Simulation summary

Formula; Symmetry; Theory; Remark; Result
L12 FeCu₃; -; rVV10; not the ground state; "elastic tensor component C12 129.6 GPa; elastic tensor component C44 30.75 GPa; maximum local spin moment 2.609 μ_B; polycrystalline Poisson's ratio ν (Hill average) 0.421"
CrNi₂Pd; P4/mmm; PBEsol; -; "elastic tensor component C12 168.7 GPa; elastic tensor component C13 165.9 GPa; elastic tensor component C33 293.9 GPa; elastic tensor component C44 148.1 GPa; maximum local spin moment 2.325 μ_B; polycrystalline Poisson's ratio ν (Hill average) 0.286"
MnCoGa; I4mm; PBEsol; -; "elastic tensor component C12 102.0 GPa; elastic tensor component C13 123.8 GPa; elastic tensor component C33 203.8 GPa; elastic tensor component C44 101.6 GPa; maximum local spin moment 2.980 μ_B; polycrystalline Poisson's ratio ν (Hill average) 0.339"
Ti₃Cu; Fm3̄m; PBEsol; -; "elastic tensor component C12 110.2 GPa; elastic tensor component C44 57.44 GPa; maximum local spin moment 0.540 μ_B; polycrystalline Poisson's ratio ν (Hill average) 0.397"